DFT (LDA) run on Li5Tl2 (R-3m), Ag(Tl), 1 out of 8 finished: density of states within about 0.4 eV of the Fermi level = 0.351 states/eV per atom
DFT-HSE06 run on L12 Pt3Ag (Pm-3m) finished: density of states within about 0.4 eV of the Fermi level = 0.638 states/eV per atom
OFR2 run on ordered YTe0.5Se0.5 (P6_3/mmc), I(Se), 1 out of 8 finished: density of states within about 0.4 eV of the Fermi level = 0.434 states/eV per atom
r2SCAN+SOC run on Y2ZnSb4 (P-4m2), neutral Zn(Sb) (site 2 of 3), calculated in a cell of 28 atoms finished: density of states within about 0.4 eV of the Fermi level = 0.284 states/eV per atom
DFT-r2SCAN run on CoPt4Ni2Cu (P4mm), Pd(Ni) (site 2 of 2), 12.5% Pd substitution finished: density of states within about 0.4 eV of the Fermi level = 0.916 states/eV per atom, spin polarisation near the Fermi level = -49.94 %, net spin moment of the cell = 19.93 μB, largest spin moment on one atom = 2.179 μB
DFT-PBEsol run on Pd3Bi (Pmma), neutral v(Pd) (site 2 of 4), calculated in a cell of 32 atoms finished: density of states within about 0.4 eV of the Fermi level = 0.519 states/eV per atom
DFT-r2SCAN run on Hf6Fe5Ni (Immm) finished: density of states within about 0.4 eV of the Fermi level = 0.575 states/eV per atom
DFT-HSE06 run on Pt3CuAl6 (P3m1), neutral Pt interstitial, 40-atom cell finished: density of states within about 0.4 eV of the Fermi level = 0.154 states/eV per atom